Formula	Symmetry	Case	Functional	Remark	Calculated electronic band gap [eV]
Nb₄InB₂P (11-20)	P-6m2	slab thickness = 8.2 Å	SG4	-	0.00
InAl₄As₄Sb (11-20)	R3m	slab thickness = 8.3 Å	r²SCAN	-	1.34
Sr2Mg6Zn3	P-62m	(10-10) surface, 22.1 Å film	WC	-	0.00
Fe2Ni5	C2/c	(110) surface, 8.0 Å film	LDA	-	0.00
Ag₄Al₃GaS₈	C2	-	GGA-PBEsol	doubtful: it relaxed to a cell whose proportions differ from the given one's by over 8%	1.58
ordered HgTe₀.₅S₀.₅	P1	-	r²SCAN	-	0.87
BaAl₂Ge₂	I4/mmm	-	HSE06	-	0.00
Ca₂AuO₂Br (11-20)	R-3m	slab thickness = 3.8 Å	r2SCAN+D4	-	2.95